According to HSE06, C substituting for B in W2NiB2 in Immm (1 in 14) has a density of states N(E) averaged over approximately EF ± 0.4 eV of 0.229 states/eV per atom.

At the HSE06 level, Al4 Ir2 La1 Pd1 in R3̄m shows a density of states N(E) averaged over approximately EF ± 0.4 eV of 0.304 states/eV per atom.

At the r2SCAN level, a neutral tellurium-site vacancy in a sheet of La1 S1 Te2 (32-site supercell) shows a density of states N(E) averaged over approximately EF ± 0.4 eV of 0.156 states/eV per atom.

At the PBEsol level, a neutral gallium-site vacancy (site 1 of 4) in Ga10 La2 Ni1 in I4/mmm (26-site supercell) shows a density of states N(E) averaged over approximately EF ± 0.4 eV of 0.326 states/eV per atom.

At the PBEsol level, a neutral ruthenium-site vacancy in Co1 Ga1 Ru1 Ta1 in F4̄3m (32-site supercell) shows a density of states N(E) averaged over approximately EF ± 0.4 eV of 0.577 states/eV per atom, a spin polarisation in the vicinity of the Fermi level of 37.87 %, a total spin moment per cell of 5.849 Bohr magnetons and a maximum site-projected spin moment of 0.774 Bohr magnetons.

According to mBEEF, neutral interstitial oxygen in C1 Hf2 Rh6 in Fm3̄m (36-site supercell) has a density of states N(E) averaged over approximately EF ± 0.4 eV of 0.558 states/eV per atom.

At the PBEsol level, C2 In1 Nb4 O1 in P6̄m2 shows a density of states N(E) averaged over approximately EF ± 0.4 eV of 0.450 states/eV per atom.

At the r2SCAN level, an indium substitutional on gold (8-fold site) in Au6 Mg1 in P4/mmm (1/24 substitution) shows a density of states N(E) averaged over approximately EF ± 0.4 eV of 0.282 states/eV per atom.